We ran r²SCAN+rVV10 on WN (10-10) grown on SnO$_{2}$ (110) (remark: this method failed a lab check: work of separation) and found that its ideal work of separation (W$_{sep}$) is 1.66 J m⁻².
We ran r²SCAN+rVV10 on Fm-3m Pt(111) on Pm-3m RuAl(111) and found that its ideal work of separation (W$_{sep}$) is 4.77 J m⁻², its shortest interatomic distance across the interface is 2.36 Å and its work function difference (Pt minus RuAl) is 1.22 eV.
When Fm-3m Pt(111) on Pnma Co2Si(001) is calculated with r²SCAN+rVV10, the ideal work of separation (W$_{sep}$) is 4.38 J m⁻², the shortest interatomic distance across the interface is 2.37 Å and the work function difference (Pt minus Co$_{2}$Si) is 1.09 eV.
When Ba$_{2}$PbO$_{4}$ (110) grown on SrO (100) is calculated with r²SCAN+rVV10, the ideal work of separation (W$_{sep}$) is 0.946 J m⁻², the shortest interatomic distance across the interface is 2.31 Å and the interface dipole barrier is 1.43 eV.